First-principles data

α-aluminum oxide, Na_{Al}, in the q = -2 charge state | DFT (PBEsol) | Na–O distance to the 3 nearest O neighbors 2.03 Å | Na–O stretching force constant for the 3 nearest O neighbors 7.2 eV/Å² | Na–O distance (4th to 6th nearest O atoms) 2.22 Å | k_stretch(Na–O) for the 4th–6th nearest O 2.2 eV/Å²
tetragonal (P42/nmc) Hf0.5Zr0.5O2 with Sc on 12.5% of the cation sites and compensating vacancies on 3.12% of the O sites, clamped to the polar phase's (111) plane at -2% biaxial strain, in its own lowest orientation, one quasi-random Hf14Zr14Sc4O62 cell | r2SCAN meta-GGA (remark: the same calculation in r2SCAN+rVV10 missed its lab check; the tetragonal cell is distorted, and is tetragonal only on average) | tr(ε^S)/3 (static, relative) 28.1 | static ε^S_33 in the film frame, fourfold axis at ~55° to the film normal 29.7 | smallest eigenvalue of the static ε_r tensor at zero strain change 21.5 | intermediate principal component of the static permittivity tensor (clamped) 30.0 | largest principal static relative permittivity ε^S 32.8
reaction IrCp(CO)2* → Ir(CO)2* + (Cp)* on Al/Ir-terminated IrAl(110) | RPBE//rev-vdW-DF2 (remark: this method puts whole depositions too far uphill) | ΔE of reaction with adsorbates at infinite separation -0.08 eV
bare W(110), reaction [C2H5O]* + Hf(MeCp)2Me(OMe) → Me* + [C2H5O]Hf(MeCp)2(OMe) (Hf(MeCp)2Me(OMe) = methoxo(methyl)bis(methylcyclopentadienyl)hafnium) at a full inhibitor layer of ethanol (bound by EtOH → C2H5O* + ½ H2; 6.7 per nm²), less one molecule per cell,, 1.48 nm² cell, gas at 10 Pa | transition-state theory on r2SCAN+rVV10 (remark: not checked against measurements; a higher saddle may lie on the way; an inhibitor lifts off the surface, over an unknown barrier; from a constrained structure, not a true saddle; includes a rearrangement of the surface; the reference layer relaxed to a lower form; the top may be a constrained point on the way into the layer; with estimated vibrations) | log10(ν / s⁻¹) of the reaction out of the adsorbed state at 250 °C 9.7 | common logarithm of the forward reaction rate coefficient (per second, from the adsorbed state) at 250 °C -15.4
aqueous conversion of [Ru(C6H15NO3)(H2O)3]³⁺ (octahedral, doublet, ligand bound by 2 alcohol OH and 1 amine N, protonated at alcohol O and coordinated alcohol O ×2) to [Ru(C6H15NO3)(H2O)4]³⁺ (octahedral, doublet, ligand bound by 1 alcohol OH and 1 amine N, protonated at alcohol O ×2 and coordinated alcohol O), balanced by liquid water; ligand, in any protonation state: triethanolamine | LC-ωPBE-D3(BJ)/SMD//B3LYP-D4 with no outer waters (remark: not checked against measurements) | standard Gibbs energy change (ΔG°, 25 °C) 27.3 kJ mol⁻¹
amorphous HfO2 with 6.7 OH per nm², reaction [C6H6N]* + Hf(MeCp)2Me(OMe) → Me* + [C6H6N]Hf(MeCp)2(OMe) (Hf(MeCp)2Me(OMe) = methoxo(methyl)bis(methylcyclopentadienyl)hafnium) at a full inhibitor layer of aniline (bound by aniline + OH* → C6H6N* + H2O; 4.2 per nm²), less one molecule per cell,, 1.19 nm² cell, gas at 10 Pa | transition-state theory on r2SCAN+rVV10 (remark: not checked against measurements; one patch of a glass that a learned potential made; with estimated vibrations) | log10(ν / s⁻¹) of the reaction out of the adsorbed state at 250 °C 10.8 | common logarithm of the forward reaction rate coefficient (per second, from the adsorbed state) at 250 °C -11.8
tetragonal Ta (tantalum metal) [P4_2/mnm, No. 136], Si_{i} | optB86b-vdW on r2SCAN geometries (remark: not checked against measurements) | solution energy of Si relative to bulk Si 1.13 eV
Al(N(CH3)3) adsorbed on Rh(111) precovered with 11.9 AlF per nm², 1.01 nm² cell | rev-vdW-DF2 (remark: this method missed its lab check on clean surfaces; the layer rearranges into a higher form than its reference, and a lower one may exist; the search may have missed a lower arrangement of the layer) | formation energy taking Al(s), CH4(g), NH3(g) and H2(g) as the reference states 3.33 eV | ΔE_ads relative to the clean surface (positive = weaker adsorption) 3.43 eV
AlN (aluminum nitride), V_{N}, total magnetic moment 0 μB for q = +3 and 1 μB for q = +2 | HSE06 hybrid DFT (remark: such values missed their lab check) | E_rel (q = +3, from the q = +2 geometry) 1.10 eV | electron–phonon coupling strength (Huang–Rhys factor) in charge state +3, from the geometry of charge state +2 28 | ħΩ (charge +3, +3/+2 configuration coordinate) 35 meV | E_rel (q = +2, from the q = +3 geometry) 1.24 eV | electron–phonon coupling strength (Huang–Rhys factor) in charge state +2, from the geometry of charge state +3 29 | ħΩ (charge +2, +3/+2 configuration coordinate) 39 meV
a free-standing (11-20) film of 8 cation layers cut from hexagonal (P-3m1) La2O3, indexed on a 3.9 × 3.9 × 6.1 Å cell, bare | r2SCAN+rVV10 (remark: not checked against measurements) | layer-resolved ECoN averaged over both slab faces, cation layer 1 from the surface 4.1 | layer-resolved ECoN averaged over both slab faces, cation layer 2 from the surface 6.4 | layer-resolved ECoN averaged over both slab faces, cation layer 3 from the surface 6.1 | layer-resolved ECoN averaged over both slab faces, cation layer 4 from the surface 5.8
AlH2(acac)(ads) on Ru(0001), acac: acetylacetonate | RPBE//rev-vdW-DF2 (remark: the same calculation in rev-vdW-DF2 missed its lab check on binding energies) | harmonic ΔG_ads at 200 °C, 10 Pa -0.76 eV | harmonic ΔG_ads at 300 °C, 10 Pa -0.47 eV | harmonic ΔG_ads at 400 °C, 10 Pa -0.19 eV
RhAl [Pm-3m], randomly placed Ru atoms on Rh sites, 11.8 per 100 lattice sites, or 24% of the Rh sites | r2SCAN on PBEsol geometries | approximate relative contribution of rhodium to the PDOS at E_F 68 % | approximate relative contribution of aluminum to the PDOS at E_F 4 % | approximate relative contribution of ruthenium to the PDOS at E_F 28 %
gaseous GaH3(SMe2), name: (dimethyl sulfide)trihydridogallium | ωB97M-V without VV10//ωB97X-D3(BJ) (remark: not checked against measurements) | average static electronic dipole polarizability 12.4 Å^3
the gas-phase dissociation PO2(OH) → PO2 + OH | B2GP-PLYP-D3(BJ)//ωB97X-D3(BJ) (remark: not checked against measurements) | BDE(0 K) 4.44 eV
In-Ga-Zn oxide (amorphous, 3:1:1 metal atomic ratio), In atom (bonded to 6 O at 2.03 to 2.29 Å), non-defective cell, melt-quench realization 2 | r2SCAN with semicore states (remark: such values missed their lab check, which had only other elements; a learned potential made the glass) | ¹¹⁵In NQCC (C_Q) 215 MHz
fcc Cu(100) with a N coverage of 4.9 atoms/nm², randomly deposited and annealed, mean of 2 realizations, slab cross-section 102 Å² | PBEsol + Boltzmann transport (remark: the same calculation in r2SCAN missed its lab check; some of the deposited atoms didn't stay) | 1 - p (0 for a specular surface) 0.654 | (ρ_film − ρ_0)·t/2 for a thick film with two identical surfaces 7.51 μΩ cm nm
gaseous AsMe, name: methylarsenic | PBE0-D3(BJ)//ωB97X-D3(BJ) | adiabatic IE 8.60 eV
near-interfacial V_O defect with one F atom added, a-Al2O3 on a-SiO2, 0.6 angstroms inside the Al2O3 (amorphous) from interface 1 | HSE06 hybrid DFT (remark: one site in one model; this method missed its lab check) | Fermi-contact term A_iso for Al-27, atom of highest spin density, q = 0 593.3 MHz
In-Ga-Zn oxide (amorphous, 4:1:1 metal atomic ratio), In atom (with a share of the trapped electrons; neighbours O at 2.10, 2.16, 2.23 and 2.34 Å; nearest metal In at 2.74 Å; 4.59 Å from the defect) at interstitial H (charge -1; as a hydroxyl; nearest metals Ga at 2.5 Å, In at 2.6 Å, In at 2.7 Å, Ga at 2.8 Å and In at 3.1 Å) | LAK on r2SCAN geometries (remark: such values missed their lab check, which had only other elements; a learned potential made the glass; metals trap two of the electrons, and in HSE06 such forms are almost never as stable as charge +1; includes a lasting rearrangement of the glass; the sign means little, as η is near 1) | ¹¹⁵In NQCC (C_Q) -272 MHz | electric field gradient asymmetry parameter 0.97
amorphous In-Ga-Zn oxide (In:Ga:Zn = 1:1:4), O atom (bonded to 1 Ga and 2 Zn; 3.58 Å from the defect) at an O vacancy (charge 0; the missing O was bonded to 1 In and 3 Zn; nearest metals Zn at 1.5 Å, Zn at 1.7 Å, In at 1.9 Å, Zn at 2.5 Å and Zn at 3.6 Å) | HSE06 on r2SCAN geometries (remark: such values missed their lab check; a learned potential made the glass; the sign means little, as η is near 1) | electric quadrupole coupling constant C_Q of the O-17 nucleus -4.87 MHz
a-InZnO (In:Zn = 1:5), metal atom (of those within 4 Å) whose 1s level changes most at interstitial H (charge +1) | HSE06 ΔSCF on r2SCAN geometries (remark: not checked against measurements; a learned potential made the glass; most sites include a lasting rearrangement of the glass) | 1σ of the Zn 2p CLS (N = 7 sites with Zn as that atom) 0.24 eV
reaction AlH3(N(CH3)3)* → AlH3* + N(CH3)3* on Al/Sc-terminated Al3Sc(111) precovered with 16.4 Al per nm², simulation cell of 1.16 nm² in the surface plane | harmonic transition-state theory on rev-vdW-DF2 (remark: this method missed its lab check on clean surfaces' barriers; the surface itself rearranges; the layer rearranges into a lower form than its reference; only an estimate, as no saddle converged; may be too fast, as any rise to the separated fragments isn't counted) | 200 °C forward rate constant, log10(k/s⁻¹) 7.4 | 300 °C forward rate constant, log10(k/s⁻¹) 8.5 | 400 °C forward rate constant, log10(k/s⁻¹) 9.3 | base-10 logarithm of the reactive sticking coefficient at 300 °C 0.0
beta-silicon nitride [P6_3/m, No. 176], C_{Si}-V_{Si} complex, charge 0, spin 1, about C1 symmetry, nucleus: N with 1 N at 1.37 Å and 2 Si at 1.84 to 1.85 Å, 3.71 Å from the atom with the most spin | DD-PBE0 on HSE06 geometries (remark: the ground state is unsure) | isotropic ¹⁴N hfcc 15.5 MHz | ¹⁴N anisotropic hyperfine constant b (A∥ = a + 2b) 11.2 MHz | ¹⁴N nuclear quadrupole coupling constant 3.79 MHz | N↑ − N↓ in the atom's Voronoi cell 0.410 electrons
Cu in place of one Pd atom 4.5 Å below the Pd(111) surface | r2SCAN+rVV10 on rescaled rev-vdW-DF2 geometries (remark: the same calculation in rev-vdW-DF2 missed its lab check on pure metals) | substitution energy of Cu for Pd relative to bulk Cu and bulk Pd -0.27 eV
quartz (silicon dioxide) [P3_221, No. 154], F_{O}-Hf_{Si} complex, C1-symmetric defect with net charge +1 | RPBE at r2SCAN's lattice (remark: further local modes may be missing) | fluorine–silicon bond distance in the defect center 1.596 Å
one Re atom on defect-free freestanding single-layer InSe, at the preferred binding site | r2SCAN+rVV10 | normal distance to the central plane of the 2D layer 0.00 Å | Q_B(Re) -0.43 e | atomic moment of rhenium by Hirshfeld analysis 0.73 μB | total spin moment of the cell 1 μB | shortest Re–In distance d_min 2.72 Å
gas-phase dissociation n-C3F7OCH3 → n-C3F7 + OCH3, parent molecule: heptafluoropropyl methyl ether | ωB97M-V//ωB97X-D3(BJ) (remark: not checked against measurements) | BDE(0 K) 4.25 eV
surface reaction MoF5_ad → MoF4_ad + F_ad on Si-terminated MoSi2(112) (tetragonal phase) in the presence of 7.3 coadsorbed H per nm², simulation cell of 1.24 nm² in the surface plane | harmonic transition-state theory on optB88-vdW//rev-vdW-DF2 (remark: the same calculation in rev-vdW-DF2 missed its lab check on clean surfaces' barriers; the surface itself rearranges; the layer rearranges into a higher form than its reference, and a lower one may exist; no saddle, as the path falls straight to the products; may be too fast, as any rise to the separated fragments isn't counted; further bonds break past the saddle) | 200 °C forward rate constant, log10(k/s⁻¹) 11.0 | 300 °C forward rate constant, log10(k/s⁻¹) 11.2 | 400 °C forward rate constant, log10(k/s⁻¹) 11.4
CH3CH2CH3 adsorbed on Al-terminated θ-CuAl2(001) | detailed balance with unit sticking on optB88-vdW//rev-vdW-DF2 (remark: the same calculation in rev-vdW-DF2 missed its lab check on binding energies) | log10 k_des (s⁻¹) at 200 °C 11.7 | log10 k_des (s⁻¹) at 300 °C 12.2 | log10 k_des (s⁻¹) at 400 °C 12.5
interstitial H in amorphous In-Zn oxide (In:Zn = 2:1), 168-atom sample no. 7 | r2SCAN meta-GGA (remark: a learned potential made the glass; the activation energy is too high, to judge by measurements) | long-range migration barrier from the lowest-energy site, charge state +1 1.35 eV
In-Ga-Zn oxide (amorphous, 1:4:1 metal atomic ratio), O atom (bonded to 2 Ga and 1 Zn; 3.15 Å from the defect) at an O vacancy holding two H (charge +2; as one H on metal and a hydroxyl; the missing O was bonded to 3 Ga; nearest metals Ga at 1.8 Å, Ga at 2.4 Å, Ga at 2.8 Å, Ga at 2.9 Å and Ga at 3.1 Å) | LAK on r2SCAN geometries (remark: such values missed their lab check; a learned potential made the glass; the sign means little, as η is near 1) | electric quadrupole coupling constant C_Q of the O-17 nucleus 4.77 MHz
In-Ga-Zn oxide (amorphous, 1:1:2 metal atomic ratio), In atom (neighbours O at 2.06, 2.08, 2.19 and 2.26 Å; H at 1.81 Å; nearest metal Zn at 2.85 Å; 1.81 Å from the defect) at an O vacancy holding two H (charge +1; as two H on metals; the missing O was bonded to 1 In and 3 Zn; nearest metals Zn at 1.8 Å, Zn at 2.1 Å, In at 2.1 Å, Zn at 2.6 Å and Zn at 3.5 Å) | LAK on r2SCAN geometries (remark: a learned potential made the glass; this form is never the stable one in HSE06) | s-orbital spin population in the atom's PAW sphere 0.011 electrons | p-orbital spin population in the atom's PAW sphere 0.024 electrons | n_d↑ − n_d↓ in the atom's PAW sphere 0.010 electrons